optB88-vdW//rev-vdW-DF2 gives the reaction Ir(EtCp)(chd)* → Ir(EtCp)* + chd* on Ir(111) precovered with 5.6 NH per nm² (1.61 nm² cell, chd: 1,3-cyclohexadiene) (remark: the same calculation in rev-vdW-DF2 missed its lab check on clean surfaces' barriers; the layer rearranges into a lower form than its reference; the surface itself rearranges; counts from the reactant's rearranged layer; the top may be too high, as its layer is in a higher form than the reactant's; the search may have missed a lower arrangement of the layer; DFT didn't follow the whole path) an activation barrier relative to the adsorbed reactant of 2.03 eV.

ωB97M-V/SMD//B3LYP-D4 gives the aqueous cleavage of the Si-O bond of SiF3-OSi(OH)3 (a cluster model of SiO2) by OH⁻ (1 further explicit water, etchant at 1 mol/L, associative path) (remark: this method missed its lab check; with so few waters the barrier may be far off) an overall free-energy barrier ΔG‡ (25 °C, largest climb from the reactants or any earlier minimum) of 88.6 kJ/mol and a lg(k/s⁻¹) per bond from Eyring theory at 25 °C and c(etchant) = 1 mol/L of -2.7.

rev-vdW-DF2//r²SCAN+rVV10 gives SiMe3Cl adsorbed on bare amorphous Al2O3 (intact molecule, surface coverage 0.90 nm^-2) (remark: not checked against measurements; one small patch, and a learned potential made the glass; at best metastable, as a reacted form is lower in r2SCAN+rVV10) an energy of adsorption, negative when adsorption is favorable of -0.83 eV.

LC-ωPBE-D3(BJ)/SMD//B3LYP-D4 gives H3PO4 attack on a Si(OSiH3)F2-OSiH3 cluster representing SiO2 with Si–O bond rupture in aqueous medium (6 additional explicit water molecules, 1 M etchant, associative mechanism) (remark: this method missed its lab check) a G(product complex) − G(separated reactants) at 25 °C of 48.6 kJ/mol.

PBE0-D3(BJ)/SMD//B3LYP-D4 with no outer waters gives the aqueous conversion of [Pd(C2H6NO)(H2O)2]⁺ (square planar, singlet, ligand bound by 1 alcohol O and 1 amine N) to [Pd(C2H7NO)(OH)(H2O)2]⁺ (square planar, singlet, ligand bound by 1 amine N, protonated at alcohol O) (balanced by liquid water; ligand, in any protonation state: ethanolamine) (remark: not checked against measurements) a standard Gibbs energy difference (products − reactants) at 25 °C of 14.5 kJ/mol.

RPBE//r²SCAN+rVV10 gives the ligand transfer F* + In(CH3)3 → CH3* + InF(CH3)2, which hands CH3 to a top Zn atom (originally bonded to 4 F and 1 O) on fluorinated wurtzite ZnO(10-10), with 11.9 F per nm² (1.34 nm² cell) (remark: not checked against measurements; the surface is metastable, as it has a lower form) a ΔE of the deepest bound state found vs. the separated reactants of 0.01 eV and a ΔE from the most strongly bound state found to the isolated products of 0.35 eV.

HSE06 gives sulfur-site tin in cubic Zn4SeS3 (space group P-43m) (alloy with ordered site occupancies) (remark: a further charge may be stable) a q_max (stable charge states) of 4 e.

r²SCAN+rVV10 gives GeH4 on the aminated (001) surface of monoclinic HfO2, carrying 3.8 bridging NH2 and 3.8 bridging OH groups per nm² (intact molecule, surface coverage 0.95 nm^-2) (remark: not checked against measurements; the surface is metastable, as it has a lower form) an energy of adsorption, negative when adsorption is favorable of -0.33 eV.

LAK on r²SCAN geometries predicts that an O atom (bonded to 3 In; to 3 In and 1 Zn without the defect; 2.70 Å from the defect) at an O vacancy holding two H (charge +2; as one H on metal and a hydroxyl; the missing O was bonded to 4 In; nearest metals In at 2.1 Å, In at 2.3 Å, In at 2.3 Å, In at 2.6 Å and Ga at 3.5 Å) in amorphous In-Ga-Zn oxide (In:Ga:Zn = 3:1:2) (remark: such values missed their lab check; a learned potential made the glass) has a ¹⁷O QCC (C_Q) of 3.55 MHz.

rev-vdW-DF2//r²SCAN+rVV10 gives the reaction Sn* + 4 F* + 2 iPrOH(g) → Sn vacancy + SnF2(OiPr)2(g) + 2 HF(g) at a top Sn atom (originally bonded to 5 O and 1 F) on SnO2(110) (rutile, fluorinated, F coverage 9.3 nm⁻²) (surface area of 1.29 nm² per cell) (remark: r2SCAN+rVV10 missed its lab check on which materials etch; sensitive to the slab's thickness) an energy change of the overall reaction per etched atom of 4.97 eV.

HSE06 gives the nitrogen interstitial in HZO (space group Pc) (net spin moment: 1 μB for charge +4, 0 μB for charge +3, metastable defect configuration for charge +4) (remark: one charge is never the lowest (negative U)) a ΔQ (+4/+3) of 3.22 amu^½ Å and a maximum ionic displacement between the +4 and +3 charge states of 0.16 Å.

binary-encounter-Bethe (BEB) theory on G0W0 levels//ωB97X-D3(BJ) gives gaseous ZnEt(NEt2) (name: (diethylamido)(ethyl)zinc) (remark: not checked against measurements) an electron-impact ionization rate constant (Maxwellian EEDF, T_e = 2 eV) of 8.1e-16 m³/s, an electron-impact ionization rate constant (Maxwellian EEDF, T_e = 3 eV) of 5.4e-15 m³/s, an electron-impact ionization rate constant (Maxwellian EEDF, T_e = 5 eV) of 3.2e-14 m³/s and an electron-impact ionization rate constant (Maxwellian EEDF, T_e = 10 eV) of 1.6e-13 m³/s.